## orthorhombic Mo1 Rh2(001) surface (Pnma, #62), t_film = 12.3 Å
r2SCAN results
mean distance to the nearest neighbour: 2.593 Å
distance between the film's outermost nuclei: 11.06 Å
shortest distance between two atoms: 2.534 Å

## K5RbAu2Br4 (C2)
HSE06 results
density: 3.530 g/cm³
mean distance to the nearest neighbour: 3.352 Å
lattice constant a: 8.300 Å
lattice constant b: 14.43 Å
lattice constant c: 8.299 Å
β of the conventional cell: 109.7 °

## rhombohedral S6 Sn1 Ti1 Zr1 (R3, #146), nanosheet, 1 monolayer
r2SCAN+D3(BJ) results
remark: doubtful
formation energy: -1.2 eV per atom

## tetragonal Al2 Hf2 Ir2 Mn1 Pt1 (P-4m2, #115)
LDA results
density of states within about 0.4 eV of the Fermi level: 0.403 states/eV per atom

## rhombohedral Li2 Na2 Pb1 Sb2(10-11) surface (R-3m, #166), t_film = 8.4 Å
TASK results
ionization energy: 3.6 eV

## monoclinic Mg1 S1 Se2 Zn2 (Cm, #8)
r2SCAN results
calculated band gap: 2.4 eV

## orthorhombic Nb1 Sn1(010) surface (Cmcm, #63), t_film = 10.2 Å
PBEsol results
density of states within about 0.2 eV of the Fermi level: 0.829 states/eV per atom

## rhombohedral Cr3 Hf2 W1 (R-3m, #166), neutral Cr-on-Hf antisite defect (Cr_Hf), supercell size: 24 atoms, reference: pure elements
LDA results
remark: doubtful: it includes the strain energy of another functional's geometry
formation energy: 2.4 eV

## Cs2RbFeF6 (Fm-3m)
HISS results
calculated gap between filled and empty levels: 6.481 eV
largest spin moment on one atom: 4.328 μB

## Y4RuIr2 (R-3m)
PBEsol results
density of states within about 0.4 eV of the Fermi level: 0.525 states/eV per atom

## Sr6Rh2Ag (P-31m)
r2SCAN results
density of states within about 0.2 eV of the Fermi level: 0.556 states/eV per atom

## monoclinic WO3 (P21/c), Lu substituting for W (site 2 of 2), 1 in 8
PBEsol results
substitution energy: 3.7 eV

## cubic Cl6 Cs2 K1 Rh1(110) surface (Fm-3m, #225), t_film = 14.9 Å
r2SCAN+SOC results
remark: doubtful: it includes the strain energy of another functional's geometry
surface energy: 0.2 J/m²

## Cl1 Hg1 Tl1, thin film exposing the (100) face, approximately 9 Å thick, indexed in the ordered unit cell, with Br on the outermost Cl sites
HISS results
electron affinity: 3.9 eV

## orthorhombic Ni1 O5 Ti2(001) surface (Cmcm, #63), t_film = 9.8 Å
HISS results
ionization energy: 7.2 eV

## In3P2Sb (Cm), Cd substituting for In (site 6 of 6), 1 in 18
HSE06 results
calculated gap between filled and empty levels: 0.000 eV